{"formula": "SiH3(NMe2) adsorbed on bare monoclinic ZrO2(-111)", "case": "coverage 0.75 per nm², intact", "xc": "r²SCAN+rVV10", "shortest bond from adsorbate N to surface Zr [Å]": 2.49, "shortest bond from adsorbate H to surface Zr [Å]": 2.07, "shortest bond from adsorbate Si to surface O [Å]": 1.68, "largest change in Si-H bond length on adsorption [Å]": 0.232, "largest change in Si-N bond length on adsorption [Å]": 0.153, "largest change in C-N bond length on adsorption [Å]": 0.033}